Calculated properties

Crystal	Space group	Functional	Theoretical minimum direct energy gap [eV]	Theoretical E_g (with SOC) [eV]
orthorhombic SnMgSe2	No. 62	DFT-HSE06	2.44	2.38